Computed values

Formula & Case & Theory & Remark & Result \\
\hline
aqueous-phase scission of the silicon–oxygen bond in Si(OSiH3)2F-OSiH3 (a molecular model for SiO2) by H2SO4 & 3 further explicit waters, etchant at 1 mol/L, its parts already together, associative path & LC-ωPBE-D3(BJ)/SMD//B3LYP-D4 & this method missed its lab check & log10 of the Eyring rate per bond in s⁻¹ (25 °C, 1 mol/L of preassociated etchant) 0.0 \\
aqueous-phase scission of the tungsten–oxygen bond in WO2(OH)-OWO2OH (a molecular model for WO3) by H3PO4 & 4 further explicit waters, etchant at 1 mol/L, a path on which the metal first binds the new group & LC-ωPBE-D3(BJ)/SMD//B3LYP-D4 & this method missed its lab check; the change with temperature is unreliable; B3LYP-D4 and ωB97M-V disagree, so the saddle may be misplaced; the metal has fewer neighbors than in many solids, so may react far more easily than its film; the metal may hold too few waters; ωB97M-V's barriers on metals are below measured ones; forms with a further bridge, which can be much lower, were left out & log10 of the Eyring rate per bond in s⁻¹ (80 °C, 1 mol/L of etchant) 6.1; log10 of the Eyring rate per bond in s⁻¹ (160 °C, 1 mol/L of etchant) 7.1 \\
aqueous etch step in which H2O cleaves the Ge-Ge bond of GeH(GeH3)(OH)-GeH3 (cluster model of Ge) with assistance from H3PO4 & 3 further explicit waters, etchant at 1 mol/L, direct path with no adduct & PBE0-D3(BJ)/SMD//B3LYP-D4 & this method missed its lab check; the change with temperature is unreliable; ωB97M-V's barriers for Ge and SiGe are far above those from measured etch rates & log10 of the Eyring rate per bond in s⁻¹ (80 °C, 1 mol/L of etchant) -10.3; log10 of the Eyring rate per bond in s⁻¹ (160 °C, 1 mol/L of etchant) -7.9 \\
aqueous cleavage of the Sn-O bond of Sn(CH3)2(OH)-OSn(OH)2CH3 (a cluster model of a tin-oxo resist) by HF with H3O⁺ & 3 further explicit waters, etchant at 1 mol/L, its parts already together, a path on which the metal first binds the new group & ωB97M-V/C-PCM//B3LYP-D4 & this method missed its lab check; the change with temperature is unreliable; a lower path may exist; the metal has fewer neighbors than in many solids, so may react far more easily than its film; the metal may hold too few waters; ωB97M-V's barriers on metals are below measured ones; forms with a further bridge, which can be much lower, were left out & log10 of the Eyring rate per bond in s⁻¹ (80 °C, 1 mol/L of preassociated etchant) 9.3 \\
the aqueous cleavage of the Sn-O bond of Sn(CH3)(OH)2-OSn(OH)2CH3 (a cluster model of a tin-oxo resist) by Cl⁻ & 3 further explicit waters, etchant at 1 mol/L, a path on which the metal first binds the new group & LC-ωPBE-D3(BJ)/SMD//B3LYP-D4 & this method missed its lab check; the change with temperature is unreliable; the metal has fewer neighbors than in many solids, so may react far more easily than its film; the metal may hold too few waters; ωB97M-V's barriers on metals are below measured ones; forms with a further bridge, which can be much lower, were left out & log10 of the Eyring rate per bond in s⁻¹ (80 °C, 1 mol/L of etchant) 9.1 \\
wet-etch reaction in which aqueous OH⁻ breaks the Si-Si bond of silicon modeled as a Si(SiH3)(OH)2-SiH3 cluster & 4 further explicit waters, etchant at 1 mol/L, associative path & DLPNO-CCSD(T)/CBS//B3LYP-D4 plus ωB97M-V/SMD solvation & this method missed its lab check; the change with temperature is unreliable & log10 of the Eyring rate per bond in s⁻¹ (80 °C, 1 mol/L of etchant) 3.6 \\
Ge–O bond cleavage in Ge(OGeH3)2(OH)-OGeH3 (a cluster model of GeO2) by F⁻ in aqueous solution & 3 further explicit waters, etchant at 1 mol/L, associative path & PBE0-D3(BJ)/SMD//B3LYP-D4 & this method missed its lab check; the change with temperature is unreliable & log10 of the Eyring rate per bond in s⁻¹ (80 °C, 1 mol/L of etchant) -0.3 \\
Sn–O bond cleavage in Sn(OH)3-OSn(OH)3 (a cluster model of SnO2) by F⁻ in aqueous solution & 3 further explicit waters, etchant at 1 mol/L, a path on which the metal first binds the new group & LC-ωPBE-D3(BJ)/SMD//B3LYP-D4 & this method missed its lab check; the change with temperature is unreliable; the metal has fewer neighbors than in many solids, so may react far more easily than its film; the metal may hold too few waters; ωB97M-V's barriers on metals are below measured ones; forms with a further bridge, which can be much lower, were left out & log10 of the Eyring rate per bond in s⁻¹ (80 °C, 1 mol/L of etchant) 5.7 \\
aqueous cleavage of the Si-O bond of Si(OH)3-OAs(OH)2 (a cluster model of arsenic-doped oxide) by F⁻ with NH4⁺ & 3 further explicit waters, etchant at 1 mol/L, its parts already together, associative path & r2SCAN-D4/SMD//B3LYP-D4 & this method missed its lab check; the change with temperature is unreliable & log10 of the Eyring rate per bond in s⁻¹ (80 °C, 1 mol/L of preassociated etchant) 5.7 \\
Si–Sn bond oxidation by peracetic acid in water (SiH3–SnH3 cluster model of SiGeSn) & 3 further explicit waters, etchant at 1 mol/L, multistep oxidation & PBE0-D3(BJ)/SMD//B3LYP-D4 & this method missed its lab check; the change with temperature is unreliable & log10 of the Eyring rate per bond in s⁻¹ (80 °C, 1 mol/L of etchant) -2.5 \\
aqueous cleavage of the Si-Si bond of SiH2-SiH2 in the ring SiH2(SiH2)4 (a cluster model of amorphous silicon) by water & 3 further explicit waters, in pure water, direct path with no adduct & ωB97M-V/C-PCM//B3LYP-D4 & this method missed its lab check; the change with temperature is unreliable & log10 of the Eyring rate per bond in s⁻¹ (80 °C, in pure water) -7.5; log10 of the Eyring rate per bond in s⁻¹ (160 °C, in pure water) -5.3 \\
aq. H2O2 oxidation of AlCl2(H2O)-SbH2 (Al-Sb bond, AlSb cluster model) & 3 further explicit waters, etchant at 1 mol/L, multistep oxidation & ωB97M-V/C-PCM//B3LYP-D4 & this method missed its lab check; the change with temperature is unreliable; the metal has fewer neighbors than in many solids, so may react far more easily than its film; the metal may hold too few waters; ωB97M-V's barriers on metals are below measured ones & log10 of the Eyring rate per bond in s⁻¹ (80 °C, 1 mol/L of etchant) 6.3 \\
aqueous-phase scission of the indium–oxygen bond in InCl2(H2O)-OIn(OH)2(H2O) (a molecular model for In2O3) by HCl & 3 further explicit waters, etchant at 1 mol/L, its parts already together, a path on which the metal first binds the new group & PBE0-D3(BJ)/SMD//B3LYP-D4 & this method missed its lab check; the change with temperature is unreliable; the metal has fewer neighbors than in many solids, so may react far more easily than its film; the metal may hold too few waters; ωB97M-V's barriers on metals are below measured ones; forms with a further bridge, which can be much lower, were left out & log10 of the Eyring rate per bond in s⁻¹ (80 °C, 1 mol/L of preassociated etchant) 7.9 \\
the aqueous cleavage of the Ge-O bond of GeH(SiH3)2-OH (a cluster model of SiGe) by F⁻ & 3 further explicit waters, etchant at 1 mol/L, associative path & LC-ωPBE-D3(BJ)/SMD//B3LYP-D4 & this method missed its lab check; the change with temperature is unreliable; rough, as its top isn't a saddle & log10 of the Eyring rate per bond in s⁻¹ (80 °C, 1 mol/L of etchant) -2.6 \\
SiH(GeH3)(OH)-H + HF (Si-H cleavage in water, SiGe cluster model) & 3 further explicit waters, etchant at 1 mol/L, associative path & PBE0-D3(BJ)/SMD//B3LYP-D4 & this method missed its lab check; the change with temperature is unreliable & log10 of the Eyring rate per bond in s⁻¹ (80 °C, 1 mol/L of etchant) 2.5 \\
Si–Si bond cleavage in the silicon cluster model SiH3-SiH3 by HF2⁻ in aqueous solution & 6 further explicit waters, etchant at 1 mol/L, direct path with no adduct & PBE0-D3(BJ)/SMD//B3LYP-D4 & this method missed its lab check; the change with temperature is unreliable & log10 of the Eyring rate per bond in s⁻¹ (80 °C, 1 mol/L of etchant) -3.7 \\
aqueous cleavage of the Hf-O bond of Hf(OH)3-OZr(OH)3 (a cluster model of doped or mixed HfO2) by F⁻ & 3 further explicit waters, etchant at 1 mol/L, a path on which the metal first binds the new group & r2SCAN-D4/SMD//B3LYP-D4 & this method missed its lab check; the change with temperature is unreliable; the metal has fewer neighbors than in many solids, so may react far more easily than its film; the metal may hold too few waters; ωB97M-V's barriers on metals are below measured ones; forms with a further bridge, which can be much lower, were left out & log10 of the Eyring rate per bond in s⁻¹ (80 °C, 1 mol/L of etchant) 5.1 \\
aqueous Si(OSiH3)(NH2)2-NHSiH3 + H3PO4 + H3O⁺ reaction (Si–N cleavage, silicon oxynitride cluster model) & 3 further explicit waters, etchant at 1 mol/L, its parts already together, associative path & PBE0-D3(BJ)/SMD//B3LYP-D4 & this method missed its lab check; the change with temperature is unreliable; probably overstates the barrier, as another protonated group would leave first; ωB97M-V's Si-N barriers are far below those from measured etch rates & log10 of the Eyring rate per bond in s⁻¹ (80 °C, 1 mol/L of preassociated etchant) 6.9; log10 of the Eyring rate per bond in s⁻¹ (160 °C, 1 mol/L of preassociated etchant) 7.8 \\
breaking of the Al-N bond in a cluster model of AlN, Al(NH2)2(NH3)-NHAl(NH2)2(NH3), on reaction with OH⁻ in the aqueous phase & 3 further explicit waters, etchant at 1 mol/L, hydrolysis & r2SCAN-D4/SMD//B3LYP-D4 & this method missed its lab check; the change with temperature is unreliable; a structure keeps a stray imaginary mode; the metal has fewer neighbors than in many solids, so may react far more easily than its film; the metal may hold too few waters; ωB97M-V's barriers on metals are below measured ones; forms with a further bridge, which can be much lower, were left out & log10 of the Eyring rate per bond in s⁻¹ (80 °C, 1 mol/L of etchant) 7.8 \\
Ge–Si bond cleavage in Ge(SiH3)(OH)F-SiH3 (a cluster model of SiGe) by F⁻ in aqueous solution & 3 further explicit waters, etchant at 1 mol/L, associative path & r2SCAN-D4/SMD//B3LYP-D4 & this method missed its lab check; the change with temperature is unreliable; B3LYP-D4 and ωB97M-V disagree, so the saddle may be misplaced; ωB97M-V's barriers for Ge and SiGe are far above those from measured etch rates & log10 of the Eyring rate per bond in s⁻¹ (80 °C, 1 mol/L of etchant) -7.4 \\
Si–N bond rupture upon HCl attack on the silicon nitride model compound Si(NH2)2F-NHSiH3 in aqueous media & 3 further explicit waters, etchant at 1 mol/L, its parts already together, associative path & PBE0-D3(BJ)/SMD//B3LYP-D4 & this method missed its lab check; the change with temperature is unreliable; probably overstates the barrier, as another protonated group would leave first; another of the molecules may react from a side branch more easily; ωB97M-V's Si-N barriers are far below those from measured etch rates & log10 of the Eyring rate per bond in s⁻¹ (80 °C, 1 mol/L of preassociated etchant) 1.6 \\
Sn–O bond cleavage by F⁻ in the tin silicate cluster model SnF3-OSi(OH)3 in aqueous solution & 3 further explicit waters, etchant at 1 mol/L, a path on which the metal first binds the new group & LC-ωPBE-D3(BJ)/SMD//B3LYP-D4 & this method missed its lab check; the change with temperature is unreliable; rough, as its top isn't a saddle; the metal has fewer neighbors than in many solids, so may react far more easily than its film; the metal may hold too few waters; ωB97M-V's barriers on metals are below measured ones; forms with a further bridge, which can be much lower, were left out & log10 of the Eyring rate per bond in s⁻¹ (80 °C, 1 mol/L of etchant) 2.4 \\
the aqueous cleavage of the Si-N bond of SiF2-NH in the ring SiF2NH(SiH2NH)3 (a cluster model of silicon nitride) by H3PO4 & 3 further explicit waters, etchant at 1 mol/L, associative path & PBE0-D3(BJ)/SMD//B3LYP-D4 & this method missed its lab check; the change with temperature is unreliable; ωB97M-V's Si-N barriers are far below those from measured etch rates & log10 of the Eyring rate per bond in s⁻¹ (80 °C, 1 mol/L of etchant) 4.1; log10 of the Eyring rate per bond in s⁻¹ (160 °C, 1 mol/L of etchant) 3.7 \\
Ge–Si bond oxidation by peracetic acid in water (GeH2F–SiH3 cluster model of SiGe) & 3 further explicit waters, etchant at 1 mol/L, multistep oxidation & ωB97M-V/C-PCM//B3LYP-D4 & this method missed its lab check; the change with temperature is unreliable; ωB97M-V's barriers for Ge and SiGe are far above those from measured etch rates & log10 of the Eyring rate per bond in s⁻¹ (80 °C, 1 mol/L of etchant) -2.7 \\